Calculated properties

With RPBE, we obtain for a cluster of 4 Pd atoms on TiN(111) where the next N layer is replaced in full by NH (most favorable adsorption geometry found, cluster unreacted with the surface) (remark: the same calculation in r2SCAN+rVV10 missed its lab check; an idealized termination) an island binding energy per atom with respect to well-separated adatoms (> 0 if bound) of 1.03 eV, a reaction energy for cluster(N) → cluster(N−1) + isolated adatom, all adsorbed of 1.70 eV, a binding energy per atom relative to free atoms (positive = bound) of 1.56 eV and a ΔE of fission into supported clusters of size 2 and 2 of 2.70 eV.